{"formula": "La3Rh9P2", "sg": "P-3m1", "xc": "HISS", "average DOS within approximately ±0.4 eV of the Fermi level [states/eV per atom]": 0.445}
{"formula": "Sr4TiRuO8", "sg": "Cmmm", "xc": "PBEsol", "net magnetic moment μ [μB/atom]": 0.1}
{"formula": "Zr3FeN", "sg": "Cmcm", "case": "Al substituting for Fe, 1 in 6", "xc": "GAM", "average DOS within approximately ±0.4 eV of the Fermi level [states/eV per atom]": 0.787}
{"formula": "Ta5Rh(110) surface", "sg": "P4/mmm", "case": "slab thickness = 9.2 Å", "xc": "r2SCAN", "average DOS within approximately ±0.2 eV of the Fermi level [states/eV per atom]": 0.941}
{"formula": "ordered TaW0.5Mo1.5N2(110) surface", "sg": "P4mm", "case": "slab thickness = 6.4 Å", "xc": "r2SCAN+SOC", "average DOS within approximately ±0.2 eV of the Fermi level [states/eV per atom]": 0.446}
{"formula": "monoclinic Y2O3", "sg": "C2/m", "xc": "r2SCAN", "calculated energy band gap [eV]": 4.6, "observed": "Y2O3 (Ia-3): band gap 5.5 eV"}
{"formula": "Nb11Mo(010) surface", "sg": "Cmmm", "case": "slab thickness = 20.8 Å", "xc": "HSE03", "work function φ [eV]": 4.6}
{"formula": "RuTlTeO6", "sg": "P312", "case": "neutral Ru interstitial, 27-atom cell", "xc": "r2SCAN", "average DOS within approximately ±0.4 eV of the Fermi level [states/eV per atom]": 0.338, "spin polarization P close to the Fermi level [%]": -31.95, "total spin magnetic moment of the cell [μ_B]": 4.344, "maximum atom-resolved spin moment [μ_B]": 1.028}
{"formula": "Ag2AsS3", "sg": "Imm2", "xc": "r2SCAN", "cell volume per atom [A^3/atom]": 23}
{"formula": "LaAg2Al2", "sg": "I4/mmm", "xc": "MACE-MPA-0 (machine-learned potential)", "remark": "without LO-TO splitting", "maximum zone-center phonon frequency (no LO-TO splitting) [1/cm]": 296}
{"formula": "Ta2MnFe(110) surface", "sg": "Fm-3m", "case": "slab thickness = 6.4 Å", "xc": "r2SCAN", "avg. NN distance r_NN [Å]": 2.607, "distance between the top and bottom atomic planes of the slab [Å]": 4.373, "closest atom–atom distance [Å]": 2.536}
{"formula": "BaCaPtAl", "sg": "R3m", "case": "La_{Ba}, on 1 of 7 sublattice sites", "xc": "AM05", "remark": "doubtful: it includes the strain energy of another functional's geometry", "energy of substitution [eV]": -0.1}
{"formula": "ordered SrGa0.5Al3.5", "sg": "P-4m2", "case": "Al_{Ga}^{0}, 40 atoms per supercell, pure elements as reference", "xc": "PBEsol", "formation enthalpy [eV]": 0.2}
{"formula": "ordered Sr0.2Ca0.8O(010) surface", "sg": "C2/m", "case": "slab thickness = 5.1 Å", "xc": "r2SCAN+D3(BJ)-ATM", "ionization potential (IP) [eV]": 3.3}
{"formula": "Ba2WO5", "sg": "Pnma", "case": "Mn substituting for W, 1 in 4", "xc": "r2SCAN", "unit-cell parameter a [Å]": 7.387, "b-axis lattice constant [Å]": 5.764, "c-axis length [Å]": 11.42, "average bond length at the dopant site (6 nearest neighbors) [Å]": 1.910, "ΔV_atom/V_atom [%]": -0.966}
{"formula": "Hf4Ti3C2N5", "sg": "R3m", "case": "Bi substituting for Hf (site 2 of 4), 8.33% Bi", "xc": "PBEsol", "unit-cell parameter a [Å]": 3.149, "c-axis length [Å]": 53.68, "average bond length at the dopant site (6 nearest neighbors) [Å]": 2.407, "ΔV_atom/V_atom [%]": 2.024}
{"formula": "Ga2GeO5", "sg": "Pnnm", "case": "W_{Ge}, on 1 of 4 sublattice sites", "xc": "r2SCAN", "remark": "doubtful: two programs disagree under PBEsol", "maximum atom-resolved spin moment [μ_B]": 0.888}
{"formula": "Zr4InGeN2(11-20) surface", "sg": "P-6m2", "case": "slab thickness = 8.1 Å", "xc": "r2SCAN+SOC", "average DOS within approximately ±0.2 eV of the Fermi level [states/eV per atom]": 0.512}
{"formula": "Ge6As4SbP", "sg": "Cm", "xc": "HSE06+D3", "mean interatomic distance between phosphorus and its 3 nearest neighbouring atoms [Å]": 2.359, "mean interatomic distance between antimony and its 3 nearest neighbouring atoms [Å]": 2.619}
{"formula": "BaIr8P4(110) surface", "sg": "I4/m", "case": "slab thickness = 14.6 Å", "xc": "HSE06", "remark": "doubtful: it includes the strain energy of another functional's geometry", "E_surf [J/m^2]": 2.0}
{"formula": "TaGeSb", "case": "(100) film, about 7 Å thick (on the ordered crystal's own axes)", "xc": "PBEsol", "unit-cell parameter a [Å]": 3.716, "b-axis lattice constant [Å]": 8.125, "avg. NN distance r_NN [Å]": 2.701, "geometric thickness (center to center of the outermost atoms) [Å]": 5.666}
{"formula": "Hf3RuZn2", "case": "(110) film, ~9 Å thick, outermost Ru replaced by Mn", "xc": "HSE06", "work function φ [eV]": 4.4}
{"formula": "Cs3F2Cl", "sg": "P-3m1", "xc": "r2SCAN", "calculated energy band gap [eV]": 5.6}
{"formula": "thortveitite-type dicalcium diarsenate", "sg": "C2/m", "case": "H_{O} (site 1 of 3), on 1 of 21 sublattice sites", "xc": "HSE06", "total spin magnetic moment of the cell [μ_B]": 1, "maximum atom-resolved spin moment [μ_B]": 0.080}
{"formula": "rock-salt thorium nitride(001) surface", "case": "slab thickness = 10.2 Å", "xc": "HSE06", "remark": "doubtful: it includes the strain energy of another functional's geometry", "E_surf [J/m^2]": 1.2}
{"formula": "Pt2Cu", "case": "(0001) film, ~13 Å thick, outermost Pt replaced by Au", "xc": "HSE12", "average DOS within approximately ±0.2 eV of the Fermi level [states/eV per atom]": 0.283}
{"formula": "Sc2Ni9Ga", "sg": "P4/mmm", "case": "Zn_{Ni} (site 3 of 4), on 1 of 36 sublattice sites", "xc": "r2SCAN+rVV10", "remark": "doubtful: it includes the strain energy of another functional's geometry", "energy of substitution [eV]": -0.2}
{"formula": "Y5Si3", "sg": "P63/mcm", "case": "As substituting for Si, 1 in 12", "xc": "HSE06", "energy of substitution [eV]": -1.3}
{"formula": "In3NAsSb", "sg": "Cm", "case": "Va_{N}^{0}, 36 atoms per supercell, pure elements as reference", "xc": "r2SCAN+D3(BJ)", "formation enthalpy [eV]": 0.3}
{"formula": "ordered YSc0.5Ga0.5N2(010) surface", "sg": "C2/m", "case": "slab thickness = 6.5 Å", "xc": "r2SCAN", "E_surf [J/m^2]": 1.8}
{"formula": "Ru3Co5", "sg": "Pmm2", "xc": "PBEsol", "net magnetic moment μ [μB/atom]": 0.8}
{"formula": "Sc2Co2Si", "sg": "C2/c", "xc": "r2SCAN+rVV10", "average DOS within approximately ±0.2 eV of the Fermi level [states/eV per atom]": 0.831}